Calculated properties

With r2SCAN, we obtain for the C₂NZr₃(101̄0) surface [P3̄m1, No. 164] (film thickness 11.4 Å) a surface energy per unit area of 3.80 J/m2.
Calculations on the (11-20) surface of BiGaO3 [R-3] (10.3 Å film) with LDA (remark: doubtful: it includes the strain energy of another functional's geometry) yield a surface energy per unit area of 0.83 J/m2.
With HISS+SOC, we obtain for the (100) surface of LaInO [P4/nmm] (10.1 Å film) (remark: doubtful: it includes the strain energy of another functional's geometry) a surface energy per unit area of 0.63 J/m2.
With r²SCAN+rVV10, we obtain for the CoHO₂(101̄0) surface [R3̄m, No. 166] (film thickness 6.6 Å) a surface energy per unit area of 2.90 J/m2.
Calculations on the Al₃MoTi₂(1 0 0) surface [Cmmm, No. 65] (film thickness 4.1 Å) with HSE12 (remark: doubtful: it includes the strain energy of another functional's geometry) yield a surface energy per unit area of 1.79 J/m2.
With r2SCAN, we obtain for the (110) surface of MgC2 [P42/mnm] (8.3 Å film) a surface energy per unit area of 0.80 J/m2.
With PBEsol, we obtain for the (010) surface of HfTi2GeO8 [Immm] (9.7 Å film) a surface energy per unit area of 1.07 J/m2.
Calculations on the Au(0001) surface [R3̄m, No. 166] (film thickness 7.1 Å) with PET-MAD-S 1.6 (machine-learned potential) yield a surface energy per unit area of 0.77 J/m2. When Au (Fm-3m) is measured, the mean surface energy is 1.35 J/m² (solid-vapor).
With r²SCAN+D3(BJ), we obtain for the (100) surface of Mg3ZnO4 [Imm2] (8.7 Å film) a surface energy per unit area of 1.53 J/m2.
With mBEEF, we obtain for the GeSn₄Te₅(112̄0) surface [R3̄m, No. 166] (film thickness 4.4 Å) (remark: doubtful: it includes the strain energy of another functional's geometry) a surface energy per unit area of 0.15 J/m2.
Calculations on the (010) surface of La3Pt3Ge [P-1] (10.9 Å film) with HISS (remark: doubtful: it includes the strain energy of another functional's geometry) yield a surface energy per unit area of 0.77 J/m2.
With HSE06, we obtain for the Ni₅Sn(1 0 0) surface [Cmmm, No. 65] (film thickness 3.7 Å) (remark: doubtful: it includes the strain energy of another functional's geometry) a surface energy per unit area of 1.34 J/m2.